r²SCAN+rVV10 gives Zn/Si co-substituted GaN in the layered hexagonal phase, kept flat, with cation-site fractions of 4.17% and 4.17%, respectively (unstressed, disorder represented by a single Ga44Zn2Si2N48 quasirandom cell) (remark: not checked against measurements) a lattice parameter a of 3.293 angstrom and a c lattice parameter of 4.690 angstrom.

r²SCAN gives wurtzite Zn0.67Mg0.33O with Ce on 2.08% of the cation sites and compensating vacancies on 2.08% of the cation sites (stress-free, one quasi-random Zn30Mg16CeO48 cell) (remark: not checked against measurements) a lattice parameter a of 3.245 angstrom and a c lattice parameter of 5.201 angstrom.

r²SCAN+rVV10 predicts that wurtzite GaN with Gd on 33.3% of the cation sites (stress-free, one quasi-random Ga32Gd16N48 cell) (remark: not checked against measurements) has a lattice parameter a of 3.404 angstrom and a c lattice parameter of 5.354 angstrom.

DFT-LDA predicts that B-doped layered hexagonal GaN (4.17% of cation sites, layers held flat) (Ga46B2N48 SQS supercell, one configuration, coherent with wurtzite (0001) at +2% biaxial strain) (remark: not checked against measurements) has a lattice parameter a of 3.189 angstrom and a c lattice parameter of 4.909 angstrom.

HSE predicts that polar orthorhombic (Pca21) ZrO2 with uncompensated vacancies on 3.12% of the O sites (stress-free, Zr32O62 cell) (remark: not checked against measurements) has a lattice parameter a of 5.264 angstrom, a unit-cell parameter b of 5.059 angstrom and a c lattice parameter of 5.067 angstrom.

GGA-PBEsol predicts that polar orthorhombic (Pca21) HfO2 with Y on 6.25% of the cation sites and compensating vacancies on 1.56% of the O sites ((001) film at +3% biaxial strain, one quasi-random Hf30Y2O63 cell) (remark: not checked against measurements) has a lattice parameter a of 5.398 angstrom, a unit-cell parameter b of 5.184 angstrom and a c lattice parameter of 4.988 angstrom.

r²SCAN predicts that Ga-substituted wurtzite Al0.67Sc0.33N (16.7% cation-site substitution) ((0001) film, +2% biaxial strain, one Al24Sc16Ga8N48 SQS) (remark: not checked against measurements) has a lattice parameter a of 3.338 angstrom and a c lattice parameter of 4.941 angstrom.

GGA-PBEsol predicts that the perovskite compound NdGaO3 (Pnma phase, no external stress, a ≤ b ≤ c in pseudocubic notation) has a lattice parameter a of 3.852 angstrom, a b lattice parameter of 3.870 angstrom, a unit cell parameter c of 3.870 angstrom and a V per formula unit of 57.68 Å³.

HSE predicts that wurtzite GaN with In on 41.7% of the cation sites (stress-free, one quasi-random Ga28In20N48 cell) (remark: not checked against measurements) has a lattice parameter a of 3.330 angstrom and a c lattice parameter of 5.395 angstrom.

GGA-PBEsol predicts that perovskite BaZrO3 ((111) film at 0% biaxial strain, space group P-1, pseudocubic axes a ≤ b ≤ c) (remark: not checked against measurements; its symmetry isn't settled) has a lattice parameter a of 4.174 angstrom, a b lattice parameter of 4.174 angstrom, a unit cell parameter c of 4.187 angstrom, a V per formula unit of 72.95 Å³, an average M–X–M angle between connected octahedra of 172.1 ° and a maximum deviation from 90° of the angles between lattice vectors of 0.1 °.

r²SCAN+rVV10 gives rutile TiO2 codoped with 1 Ca_Ti and 2 Ta_Ti per 16 f.u. (space group P1, lowest-energy configuration sampled, fully relaxed at zero pressure, a ≤ b in the parent rutile frame) (remark: not checked against measurements; the rutile cell can't hold a distortion that may lower it) a lattice parameter a of 4.633 angstrom, a b lattice parameter of 4.633 angstrom, a unit cell parameter c of 3.003 angstrom, a V per formula unit of 32.23 Å³ and a maximum deviation from 90° of the angles between lattice vectors of 0.3 °.

GGA-PBEsol predicts that zb-ZnO:Mg with Mg on 75% of cation sites (unstressed, disorder represented by a single Mg36Zn12O48 quasirandom cell) (remark: not checked against measurements) has a lattice parameter a of 4.564 angstrom.

GGA-PBEsol gives Y-substituted wurtzite AlN (33.3% cation-site substitution) ((0001) film, -1% biaxial strain, one Al32Y16N48 SQS) (remark: not checked against measurements) a lattice parameter a of 3.317 angstrom and a c lattice parameter of 5.211 angstrom.

HSE predicts that Li-Ga co-doped wurtzite ZnO with 25% Li and 25% Ga on the cation sites (unstressed, disorder represented by a single Zn24Li12Ga12O48 quasirandom cell) (remark: not checked against measurements) has a lattice parameter a of 3.211 angstrom and a c lattice parameter of 5.126 angstrom.

r²SCAN+rVV10 gives anatase-type TiO2 with Ti-site co-doping by 1 Bi and 1 Ta per 8 formula units (most favorable arrangement found, P1 symmetry, no external stress, a ≤ b in the ideal anatase frame) (remark: not checked against measurements) a lattice parameter a of 3.779 angstrom, a b lattice parameter of 3.835 angstrom, a unit cell parameter c of 10.325 angstrom, a V per formula unit of 37.40 Å³ and a maximum deviation from 90° of the angles between lattice vectors of 0.4 °.

r²SCAN+rVV10 gives cubic rocksalt (B1) AlN with zinc and tantalum substituting 33.3% and 16.7% of the cations, respectively (unstressed, disorder represented by a single Al24Zn16Ta8N48 quasirandom cell) (remark: not checked against measurements) a lattice parameter a of 4.218 angstrom.

r²SCAN+rVV10 gives wurtzite ZnO with Li on 4.17% of the cation sites and In on 4.17% of the cation sites (stress-free, one quasi-random Zn44Li2In2O48 cell) (remark: not checked against measurements) a lattice parameter a of 3.237 angstrom and a c lattice parameter of 5.196 angstrom.

r²SCAN gives HfOsSi (space group P-62m) a lattice parameter a of 6.600 angstrom and a unit-cell parameter c of 3.720 angstrom.

r²SCAN gives B20 RhGe (space group P213, No. 198) a lattice parameter a of 4.906 angstrom. When RhGe (P213) is measured, a = 4.862 Å (FeSi type (B20)).

r²SCAN gives Nb6Zn7 (space group R-3m, No. 166) a unit-cell parameter a referred to hexagonal axes of 5.048 angstrom and a hexagonal lattice constant c of 27.268 angstrom.

DFT-LDA predicts that rutile TiO2 codoped with 2 Al_Ti and 2 Sb_Ti per 8 f.u. (lowest arrangement found, stress-free, space group Cmmm, the ideal rutile cell's axes a ≤ b) (remark: not checked against measurements) has a lattice parameter a of 4.545 angstrom, a b lattice parameter of 4.545 angstrom, a unit cell parameter c of 2.939 angstrom, a V per formula unit of 30.35 Å³ and a maximum deviation from 90° of the angles between lattice vectors of 0.1 °.

HSE gives Ga-substituted wurtzite Al0.83Sc0.17N (16.7% cation-site substitution) (unstressed, disorder represented by a single Al32Sc8Ga8N48 quasirandom cell) (remark: not checked against measurements) a lattice parameter a of 3.191 angstrom and a c lattice parameter of 5.046 angstrom.

GGA-PBEsol gives rock salt Al0.75Sc0.25N with Y on 8.33% of the cation sites (stress-free, one quasi-random Al32Sc12Y4N48 cell) (remark: not checked against measurements) a lattice parameter a of 4.256 angstrom.

r²SCAN gives Zn-W co-doped wurtzite GaN with 6.25% Zn and 2.08% W on the cation sites (unstressed, disorder represented by a single Ga44Zn3WN48 quasirandom cell) (remark: not checked against measurements) a lattice parameter a of 3.196 angstrom and a c lattice parameter of 5.196 angstrom.